{"formula": "orthorhombic Ni2InTe (010)", "sg": "Pbcm", "case": "10.2 Å thick film", "xc": "HSE12", "remark": "doubtful: it includes the strain energy of another functional's geometry", "surface energy [J/m2]": 0.86}